Calculated properties

ordered Si₁.₅Ge₀.₅C (I-4m2, No. 119), (100)-plane biaxial strain: +3%; LDA; theoretical energy band gap 0.0 eV
manganese rhodium telluride MnRhTe (F-43m, No. 216); HSE06; theoretical energy band gap 0.0 eV
lead niobium oxide Pb₂Nb₂O₇ (C2/m, No. 12); evGW0@r²SCAN (remark: doubtful: the step to a band edge, which was taken from another method's bands, may not hold here); theoretical energy band gap 4.2 eV
Zr2N (P-3m1); HSE06; theoretical energy band gap 0.0 eV